Computed values

transition-state theory on r2SCAN+rVV10 (no better than guessing on published processes) gives the initial uptake of bis(ethylbenzene)molybdenum after the inhibitor (dimethylamino)trimethylsilane (100 Pa; a layer with a one-molecule gap in each cell wherever it stays) on bare Mo(110) versus amorphous SiO2 with 4.1 OH per nm² (precursor at 10 Pa) (remark: this method missed its lab check on sticking probabilities; first steps on ideal surfaces, not a film's selectivity; one patch of a glass that a learned potential made; the slab has a lower form; this approach missed its lab check on selectivity; uptake on Mo(110) may be too high; uptake on SiO2 is rough) a log10 of the relative uptake rate on Mo(110) versus SiO₂ at 150 °C of 26.4 and a log10 of the relative uptake rate on Mo(110) versus SiO₂ at 250 °C of 22.5.